Calculations on a sheet of Bi2OS2 in P4/nmm (1 layer) with rev-vdW-DF2 yield an electron affinity χ of 4.3 eV.
Calculations on an atomically thin sheet of trigonal MoSSe in P-3m1 (4-layer slab) with DFT (LDA) yield an electron affinity χ of 4.2 eV.